Calculated properties

bare Pt(111), W atom (in C5O5W; bonded to 5 C, and to 2 Pt of the surface) of the adsorbed product of the step W(CO)6 → W(CO)5* + CO*, coverage 0.94 per nm² / r2SCAN ΔSCF on r2SCAN+rVV10 geometries (remark: its lab check passed, but had no case like this; the program warned about the relaxation's electronic state; its calibration, in a metal, may not carry over; the product may have lower forms; less sure for a transition metal in a compound) / core-level W 4f7/2 binding energy (from the Fermi level, calibrated to one measured line) 31.11 eV
bare W(110), surface W atom (bonded to 10 W, and to Si of the adsorbate; level with the adsorbate-free surface's top heavy atom; W-W 2.65 to 3.28 Å, W-adsorbate Si 2.42 Å) beside reacted SiI4 (split into Si (on W) and 4 × I (on W)), coverage 0.88 per nm² / r2SCAN ΔSCF on r2SCAN+rVV10 geometries (remark: its lab check passed, but had no case like this; other products may be lower) / core-level W 4f7/2 binding energy (from the Fermi level, calibrated to one measured line) 31.00 eV / core-level W 4f7/2 binding-energy shift (relative to the substrate's own line) -0.39 eV / initial-state part of the W 4f7/2 shift (relative to the substrate's own line) -0.32 eV / final-state (screening) part of the W 4f7/2 shift (relative to the substrate's own line) -0.07 eV